Calculated properties

Rb3PaPu2Se6 (space group C2/m) by r2SCAN+rVV10 → DOS(EF) (with SOC) 0.91 per eV per atom